Calculated properties

Cu monomer on a pseudomorphic Ru monolayer supported on Cu(111) / transition-state theory on PBEsol (remark: not checked against measurements; the adatom is metastable, as it's lower once it enters or rearranges the surface; a lower route may have been missed; the adatom is partly embedded, or the surface buckles under it; the added element's arrangement is assumed; the prefactor is assumed, and may be tenfold off) / single-path hopping rate in the most favourable direction at 25 °C: 1.1e+07 s⁻¹ / single-path hopping rate in the most favourable direction at 100 °C: 2e+08 s⁻¹ / single-path hopping rate in the most favourable direction at 250 °C: 5.8e+09 s⁻¹ / single-path hopping rate in the most favourable direction at 400 °C: 4e+10 s⁻¹
Zn-Ti co-doped h-BN-like AlN (16.7% Zn, 16.7% Ti of cation sites), constrained to be planar, zero external stress, random alloy modelled by one Al32Zn8Ti8N48 SQS / HSE06 on r2SCAN+rVV10 geometries (remark: this method missed its lab check) / calculated Eg (counting any defect levels): 1.23 eV